First-principles data

BN [F-43m], interstitial Cu; HSE06 hybrid DFT; Cu–N nearest-neighbour bond length for charge +2: 1.71 Å; Cu–N nearest-neighbour bond length for charge +1: 1.76 Å; Cu–B nearest-neighbour bond length for charge -1: 1.72 Å
Al3N4Y [Cm], Cu interstitial defect (Cu(i)), ordered alloy; HSE06 hybrid DFT (remark: this charge state isn't settled); Cu–N nearest-neighbour bond length for charge +1: 1.83 Å; Cu–N nearest-neighbour bond length for charge -1: 2.17 Å